First-principles data

CuInSeS [I212121] by Boltzmann equation in r²SCAN+rVV10 => share of the lattice thermal conductivity that is tunnelling between modes in r2SCAN with dispersion forces at 300 K 1.55 %, ratio of the best direction's lattice thermal conductivity to the worst's at 300 K by the Boltzmann equation in r2SCAN 1.09, lattice thermal conductivity in its worst direction at 300 K by the Boltzmann equation in r2SCAN 6.46 W/(m K), mean width of the phonons, as a share of their frequency, in r2SCAN with dispersion forces at 300 K 2.9 %, mean lattice thermal conductivity at 300 K by the Boltzmann equation in r2SCAN 6.78 W/(m K)